Computed values

Crystal & Case & Functional & Remark & Binding energy offset of the zinc 2p3/2 photoemission peak from the substrate's own peak [eV] \\
\hline
hydroxylated wurtzite ZnO(0001), with 5.6 bridging OH per nm² & surface Zn atom (bonded to 3 O, and to Cl of the adsorbate; 1.3 Å below the adsorbate-free surface's top heavy atom) beside intact adsorbed AlCl3, coverage 0.92 per nm² & HSE06 ΔSCF on r2SCAN+rVV10 geometries & its lab check passed, but had no case like this; the slab has an unscreened polarization field; partly dissociated, with a bond stretched by over 18%; the slab's own field lowers the top's lines by roughly 0.2 eV against the substrate's; at best metastable, as a reacted form is lower; a bond of the surface opens & 0.60 \\